Simulation summary

With r²SCAN+D3(BJ)-ATM, we obtain for a neutral Al vacancy (next to 4 P) in Al3NP2 [P63mc] (48-atom cell) (remark: doubtful) a total magnetic moment per cell of 0.188 μ_B and a largest on-site spin moment of 0.031 μ_B.

With r²SCAN, we obtain for the point defect Be(Si) in β-lutetium disilicate (1 in every 6 substituted) a total magnetic moment per cell of 2 μ_B and a largest on-site spin moment of 0.574 μ_B.

With r²SCAN, we obtain for the neutral point defect V(O) (5-fold site) in Ba2CaMoO6 [C2/m] (supercell of 30 atoms) (remark: doubtful) a total magnetic moment per cell of 2 μ_B.

Calculations on a neutral Se-on-Sb antisite in β-KP2SbSe6 [P21] (40-atom cell) with r²SCAN yield a total magnetic moment per cell of 1 μ_B and a largest on-site spin moment of 0.235 μ_B.

Calculations on the point defect Fe(Ni) in NiAgAl2 [P4/mmm] (1 in every 8 substituted) with r²SCAN+rVV10 (remark: doubtful) yield a total magnetic moment per cell of 1.929 μ_B.

With r²SCAN+D3(BJ)-ATM, we obtain for the point defect Ca(In) in indium(II) sulfide (InS) [Pnnm] (1 in every 16 substituted) (remark: doubtful: it relaxed to a cell whose proportions differ from the given one's by over 8%) a total magnetic moment per cell of 1 μ_B and a largest on-site spin moment of 0.170 μ_B.

Calculations on the point defect Fe(Se) (site 1 of 2) in rhombohedral indium(II) selenide (1 in every 14 substituted) with r²SCAN+rVV10 yield a total magnetic moment per cell of 4 μ_B and a largest on-site spin moment of 3.424 μ_B.

With GGA-PBEsol, we obtain for the neutral point defect V(O) (site 1 of 8) in ordered Mg0.25Zn0.75WO4 [P2] (supercell of 24 atoms) (remark: doubtful: the moment doesn't fit the electron count, so bands are partly filled on this k-mesh) a total magnetic moment per cell of 1.876 μ_B and a largest on-site spin moment of 0.482 μ_B.

With r²SCAN, we obtain for the point defect Ag(Pt) in PtN2O2 [R-3m] (1 in every 7 substituted) a total magnetic moment per cell of 3 μ_B and a largest on-site spin moment of 0.699 μ_B.

Calculations on a neutral Ag vacancy in KAgC2 [P4/mmm] (32-atom cell) with GGA-PBEsol yield a total magnetic moment per cell of 1 μ_B and a largest on-site spin moment of 0.138 μ_B.

Calculations on the neutral point defect B(i) in SrZnB2O5 [C2] (supercell of 27 atoms) with r²SCAN yield a total magnetic moment per cell of 1 μ_B and a largest on-site spin moment of 0.247 μ_B.

With r²SCAN, we obtain for the neutral point defect V(In) in indium titanate (In2TiO5) [Cmcm] (supercell of 48 atoms) a total magnetic moment per cell of 3 μ_B and a largest on-site spin moment of 0.662 μ_B.

Calculations on the point defect Ru(Cu) in copper(I) tetracyanoborate (CuBC4N4) [P-43m] (1 in every 4 substituted) with r²SCAN+D3(BJ) yield a total magnetic moment per cell of 3 μ_B and a largest on-site spin moment of 1.819 μ_B.

With GGA-PBEsol, we obtain for the neutral point defect V(Cd) in ordered Mg0.25Cd0.25Zn0.5O [Cmmm] (supercell of 32 atoms) (remark: doubtful: the moment doesn't fit the electron count, so bands are partly filled on this k-mesh) a total magnetic moment per cell of 1.771 μ_B and a largest on-site spin moment of 0.134 μ_B.

Calculations on the point defect Hf(Ta) in K3Ta2BiO9 [P-3m1] (1 in every 4 substituted) with LDA (remark: doubtful) yield a total magnetic moment per cell of 0.021 μ_B and a largest on-site spin moment of 0.003 μ_B.

Calculations on the neutral point defect V(F) (site 1 of 3) in LaZnF5 [C2/c] (supercell of 28 atoms) with r²SCAN yield a total magnetic moment per cell of 1 μ_B and a largest on-site spin moment of 0.052 μ_B.

With r²SCAN+D3(BJ)-ATM, we obtain for the neutral point defect Se(Ga) (site 3 of 4) in ordered Ga0.5Al0.5Se0.875S0.125 [P3m1] (supercell of 48 atoms) a total magnetic moment per cell of 1 μ_B and a largest on-site spin moment of 0.202 μ_B.

With GGA-PBEsol, we obtain for a neutral In-on-As antisite (next to 1 Ga and 3 In) in In3Ga4P4As3 [R3m] (42-atom cell) (remark: doubtful: it relaxed to a cell whose proportions differ from the given one's by over 8%) a total magnetic moment per cell of 0.444 μ_B and a largest on-site spin moment of 0.047 μ_B.

Calculations on vanadium at the Cd position in cadmium indium oxide (CdIn2O4) [I4_1/amd] (1 in every 4 substituted) with GGA-PBEsol (remark: doubtful: the moment doesn't fit the electron count, so bands are partly filled on this k-mesh) yield a total magnetic moment per cell of 1.889 μ_B and a largest on-site spin moment of 1.455 μ_B.

With GGA-PBEsol, we obtain for Fe substituting for In (next to 2 N and 2 P) in In3NP2 [I-4m2] (1 in 15) (remark: doubtful: the moment doesn't fit the electron count, so bands are partly filled on this k-mesh) a total magnetic moment per cell of 4.803 μ_B and a largest on-site spin moment of 3.199 μ_B.

Calculations on the point defect In(Mg) in cubic magnesium dioxide (In doping level: 25%) with GGA-PBEsol yield a total magnetic moment per cell of 1 μ_B and a largest on-site spin moment of 0.458 μ_B.

With vdW-DF-cx, we obtain for the point defect Ag(Ca) in rock-salt burnt lime [Fm-3m] (1 in every 27 substituted) a total magnetic moment per cell of 0.999 μ_B and a largest on-site spin moment of 0.309 μ_B.

Calculations on the neutral point defect V(Sr) in Cs2SrCdCl6 [Fm-3m] (supercell of 40 atoms) with BLYP yield a total magnetic moment per cell of 2 μ_B and a largest on-site spin moment of 0.155 μ_B.

Calculations on the neutral point defect V(In) (site 2 of 2) in In2GaAl3P6 [P3m1] (supercell of 36 atoms) with MGGAC (remark: doubtful: the moment doesn't fit the electron count, so bands are partly filled on this k-mesh) yield a total magnetic moment per cell of 1.159 μ_B and a largest on-site spin moment of 0.371 μ_B.